[r2SCAN+D4] Nb2CS2 in R-3m, (0001) surface: surface formation energy = 0.16 J/m2
[r2SCAN+rVV10] orthorhombic Cu3Se2Te2V in Cmm2, (001) surface: surface formation energy = 0.61 J/m2
[r2SCAN] tetragonal dihafnium silicide in I4/mcm, (332) surface: surface formation energy = 2.35 J/m2
[r2SCAN] CoOs2B2 in P4/mbm, (211) surface: surface formation energy = 2.51 J/m2
[r2SCAN+rVV10] cubic Sn15Te16Ti in Im-3m, (10-11) surface: surface formation energy = 0.43 J/m2
[r2SCAN+rVV10] trigonal GeMgO6Te in P312, (0001) surface: surface formation energy = 1.10 J/m2
[PBEsol] Pb5Ti5O14 in P1, (122) surface (remark: perhaps lowered by a distortion): surface formation energy = 0.78 J/m2
[r2SCAN] orthorhombic GeNi2Sc6 in Immm, (121) surface, no spin: surface formation energy = 1.40 J/m2
[r2SCAN] triclinic La7N16O8ScTa8 in P1, (010) surface (remark: may be polar): surface formation energy = 1.53 J/m2
[r2SCAN] monoclinic Cu16La7O32Y in C2, (100) surface: surface formation energy = 1.27 J/m2
[r2SCAN+rVV10] monoclinic GeNa3Te3 in C2/c, (100) surface (remark: perhaps lowered by a distortion): surface formation energy = 0.30 J/m2
[r2SCAN] AgCuZnSiTeS3 in P1, (011) surface: surface formation energy = 0.39 J/m2